Simulation summary

compound  symmetry  theory  imaginary part of the interband dielectric function at 3 eV  imaginary part of the interband dielectric function at 5 eV
AuGeTe  Pca2<sub>1</sub>  r²SCAN  21  6.3